DFT (r2SCAN) predicts that ZnGa2S4 (R3m) has a net magnetic moment of 0.00 μB/atom.
r²SCANh predicts that NaUTaO6 (Pnma) has a net magnetic moment of 0.00 μB/atom.
r²SCAN+rVV10 gives SbSiTe4 (P3) a net magnetic moment of 0.00 μB/atom.
DFT (r2SCAN) gives Zr2OsIrSb (P3m1) a net magnetic moment of 0.00 μB/atom.
r²SCAN+rVV10 predicts that In5Sb6 (P-3m1) has a net magnetic moment of 0.00 μB/atom.
DFT (r2SCAN) gives Mg2Ta2O5 (P-1) a net magnetic moment of 0.00 μB/atom.
r²SCAN+rVV10 predicts that RuSbTe4 (Pca2_1) has a net magnetic moment of 0.00 μB/atom.
r²SCAN+rVV10 predicts that (O2)Al2F8 (Immm) has a net magnetic moment of 0.00 μB/atom.
r²SCAN+U+rVV10 gives MoNBr2 (Ama2) (remark: the magnetic order is undecided) a net magnetic moment of 0.25 μB/atom.
r²SCAN+U predicts that RbCuCoO2 (P2_1) (remark: the magnetic order is undecided) has a net magnetic moment of 0.07 μB/atom.
r²SCAN+U gives Ni3GeO5 (P2_1) a net magnetic moment of 0.22 μB/atom.
DFT (r2SCAN) predicts that ScAl3O6 (P-1) has a net magnetic moment of 0.00 μB/atom.
DFT (r2SCAN) gives WRe4OsC3 (P6_3mc) a net magnetic moment of 0.00 μB/atom.
r²SCAN+rVV10 predicts that Cu2CSe3 (P-1) has a net magnetic moment of 0.00 μB/atom.
DFT (r2SCAN) predicts that La3YO6 (C2/m) has a net magnetic moment of 0.00 μB/atom.
DFT (r2SCAN) predicts that Co2GaAl (P4/mmm) has a net magnetic moment of 0.00 μB/atom.